First-principles data

cubic HfAuCd2 (F-43m) by HSE06 hybrid DFT -> lowest ω_opt(Γ) (< 0 if imaginary) 87.94 1/cm
CsRbTe (P4/nmm), +3% biaxial strain in the (001) plane, other dimensions held by DFT (PBEsol) -> lowest ω_opt(Γ) (< 0 if imaginary) 35.31 1/cm, mean high-frequency relative permittivity 3.542, isotropically averaged refractive index n(λ → ∞) 1.882, birefringence (n_e − n_o) -0.006
cubic Pd3In (Pm-3m), +2% strain applied along the [001] axis by HSE06 hybrid DFT -> lowest ω_opt(Γ) (< 0 if imaginary) 112.4 1/cm
monoclinic MgZnGe2As4 (Pc) by r2SCAN meta-GGA -> lowest ω_opt(Γ) (< 0 if imaginary) 54.95 1/cm
Pt5Mg (P4/mmm) by HSE06 hybrid DFT -> lowest ω_opt(Γ) (< 0 if imaginary) 48.79 1/cm
Cs3CuF6 (P-1), at 2 GPa by DFT (PBEsol) -> lowest ω_opt(Γ) (< 0 if imaginary) 39.14 1/cm
orthorhombic B4PAs2Sb (Pmm2) by GFN1-xTB (tight binding) -> lowest ω_opt(Γ) (< 0 if imaginary) 116.9 1/cm
tetragonal TiNbGa6 (P4/mmm) by DFT (PBEsol) -> lowest ω_opt(Γ) (< 0 if imaginary) 90.02 1/cm, phonon-limited in-plane resistivity ρ_ab at room temperature 15.34 uOhm cm, phonon-limited resistivity along the c axis at room temperature 19.03 uOhm cm, λ_ep 0.132, electron mean free path at room temperature 16.95 nm
monoclinic Cu4AgIn (C2/m), with the lattice vectors of Au4AgIn by HSE06 hybrid DFT -> lowest ω_opt(Γ) (< 0 if imaginary) 12.77 1/cm
Sn3SiGe4 (Cm) by r2SCAN meta-GGA -> lowest ω_opt(Γ) (< 0 if imaginary) 38.82 1/cm
ScIrGa2 (Cmcm), +3% uniaxial strain along [010], other dimensions held by PET-OMat-S (machine-learned potential) -> lowest ω_opt(Γ) (< 0 if imaginary) 64.29 1/cm
CrCoPd2 (P4/mmm) by r2SCAN meta-GGA -> lowest ω_opt(Γ) (< 0 if imaginary) 140.4 1/cm
monoclinic LaScTa2O8 (C2) by r2SCAN meta-GGA -> lowest ω_opt(Γ) (< 0 if imaginary) 81.94 1/cm, mean high-frequency relative permittivity 4.652, isotropically averaged refractive index n(λ → ∞) 2.157
tetragonal CaZrIr2 (P4/mmm) by HSE12 -> lowest ω_opt(Γ) (< 0 if imaginary) 91.58 1/cm
CdZn4SSe4 (R3m) by DFT (PBEsol) -> lowest ω_opt(Γ) (< 0 if imaginary) 30.44 1/cm
orthorhombic YScN2 (Pmmn), +1.5% (001) biaxial strain by DFT (PBEsol) (remark: doubtful: two programs disagree under PBEsol) -> lowest ω_opt(Γ) (< 0 if imaginary) -46.05 1/cm